formula & symmetry & system & method & remark & result \\
\hline
mitrofanovite Pt$_3$Te$_4$ & R$\bar{3}$m, #166 & (0001) plane strained biaxially by +3%, remaining dimensions unchanged & r2SCAN+rVV10 & - & density of states N(E) averaged over approximately E$_F$ ± 0.2 eV 0.334 states/eV per atom; strain-induced change in total energy 28.07 meV/atom; average in-plane normal stress (+ tensile, − compressive) 6.003 GPa \\
AuAl$_3$ & Fm$\bar{3}$m, #225 & - & PBE+D3(BJ) & doubtful & density of states N(E) averaged over approximately E$_F$ ± 0.2 eV 0.321 states/eV per atom \\